First-principles data

compound & symmetry & system & functional & result & experimental value \\
\hline
rock-salt InN & #225 & - & vdW-DF3-opt2 & Poisson's ratio (Hill average) 0.250; longitudinal speed of sound in a polycrystal 5.998 km/s; transverse speed of sound in a polycrystal 3.464 km/s; elastic Debye temperature 490.1 K & InN (P63mc): Debye temperature = 660 K (calorimetric, fit over narrow temperature range, heat capacity Debye fit) \\
Hf4GePN2 & P-6m2 & neutral P vacancy, 32-atom cell & HSE & density of states within about 0.4 eV of the Fermi level 0.329 states/eV per atom & - \\
Mn₆Cu₅AuGa₆ & #189 & pair in the far arrangement & GGA-PBEsol & density of states within about 0.4 eV of the Fermi level 0.577 states/eV per atom; spin polarisation near the Fermi level -31.25 %; net spin moment of the cell 35.13 μB; largest spin moment on one atom 3.000 μB; interaction energy of the pair (negative for attraction) -0.038 eV & - \\
Au3CuSn4 & P-3m1 & neutral Au vacancy (site 4 of 4), 48-atom cell & SOGGA11 & density of states within about 0.4 eV of the Fermi level 0.358 states/eV per atom & - \\